Q: What does DFT (PBEsol) give for the band of the antisymmetric Si-O stretch of O bonded to two Si (one mode per cell) at the reacting site before the step O-SiMe3* + AlMe2(OiPr) → O-AlMe(OiPr)* + SiMe4 (earlier: SiMe3(NMe2) binds at O-H and loses NMe2 as HNMe2) on SiO2(101) (α-cristobalite, 4.9 single silanols/nm²) (cell covering 1.6 square nanometres)?
A: The mean internuclear distance r of the bonds taking part in the stretch is 1.637 Å.